DFT results

Compound; Symmetry; Theory; Result
orthorhombic Ir2 Pt1 Zn4; Cmmm, orthorhombic; r²SCAN; "PDOS(EF) of iridium 5d orbitals per eV per atom of Ir 0.63; PDOS(EF) of platinum 5d orbitals per eV per atom of Pt 0.33; PDOS(EF) of zinc 3d orbitals per eV per atom of Zn 0.020"
Rb2GeAs2; Ibam; r2SCAN+SOC; "SOC-induced valence-band spin splitting 0.00 meV; spin-splitting parameter α of the valence band 0.00 eV Å; spin splitting ΔCB 0.00 meV; conduction-band spin-splitting coefficient α 0.00 eV Å"
NdNi2As2; I4/mmm; r²SCAN; "PDOS(EF) of neodymium 5d orbitals per eV per atom of Nd 0.38; PDOS(EF) of nickel 3d orbitals per eV per atom of Ni 0.44; PDOS(EF) of arsenic 4s orbitals per eV per atom of As 0.027; PDOS(EF) of arsenic 4p orbitals per eV per atom of As 0.21"
hexagonal Ir1 Ru5; P-62m, hexagonal; r²SCAN; "number of electrons in occupied 4d states per Ru atom 7.1; Ru 4d-band center vs. EF (occupied states) -3.35 eV; number of electrons in occupied 5d states per Ir atom 7.8; Ir 5d-band center vs. EF (occupied states) -4.04 eV"
orthorhombic Mg1 Pt1 Sc1; Pnma, orthorhombic; r²SCAN; E_f -0.95 eV atom⁻¹
orthorhombic H8 Li2 Mg3; Cmce, orthorhombic; r²SCAN; "density of states effective mass for electrons 0.66 mₑ; effective density of states in the conduction band at room temperature 1.3e+19 per cm³; spacing of the two lowest CBs 0.60 eV; effective hole mass 1.6 mₑ; mdh* 2.1 mₑ; VB effective density of states at room temperature 7.8e+19 per cm³"
orthorhombic F6 Na2 Pu1; Immm, orthorhombic; r²SCAN; magnetic polarization J 0.38 T
cubic Al1 Fe1 Ir1 Mn1; F-43m, cubic; r²SCAN; "C_abs/V of a small sphere in water (400–700 nm) 11 μm²/μm³; C_abs/V of a small sphere in water (700–1350 nm) 5.3 μm²/μm³"
Ti3Zn3C; Fd-3m; r²SCAN; "logarithmic volume derivative of the magnetic moment 5.58; bulk modulus 140 GPa"
HfSiS; P4/nmm; r²SCAN; bulk modulus K 140 GPa
tetragonal La4 N2 Sb3 Sr2; I4/mmm, tetragonal; r2SCAN+rVV10; bulk modulus K 59 GPa
BiCuMgS3; P21/m; r2SCAN+SOC; "SOC-induced valence-band spin splitting 0.00 meV; spin-splitting parameter α of the valence band 0.00 eV Å; spin splitting ΔCB 0.00 meV; conduction-band spin-splitting coefficient α 0.00 eV Å"